First-principles data

formula & symmetry & case & functional & result \\
\hline
orthorhombic Ba$_3$Sr$_3$Mg$_3$ZnHg$_2$N$_3$ & Pmmm & - & r²SCAN & V/N 26.2 A^3/atom \\
tetragonal La$_2$RuPt$_3$As$_4$ & P$\bar{4}$m2 & point defect $\mathrm{La_{Pt}}^{×}$ (4-fold site), 30-atom cell, from the pure elements & r²SCAN & defect formation energy 1.69 eV \\
hexagonal Sc$_3$RhNi$_2$Sn$_3$(10$\bar{1}$0) slab & P$\bar{6}$2m & 18.8 Å film & BEEF-vdW & work function Φ 3.93 eV \\
trigonal In$_4$Ga$_4$S$_3$Se$_5$ & P3m1 & point defect $\mathrm{V_{Ga}}^{×}$ (next to 1 In and 3 S), 48-atom cell & HSE06+D3(BJ) & calculated widest band gap in the vicinity of the Fermi level 0.406 eV; calculated HOMO-LUMO energy gap ΔE$_{HL}$ 0.000 eV \\